Simulation summary

C14H13N3 (P-1) by r2SCAN+rVV10 -> electron mass (at 25° from b) 3.8 m_e, electron mass (at 16° from [01−1]) 11 m_e, electron mass (at 6° from the normal to the bc plane) 13 m_e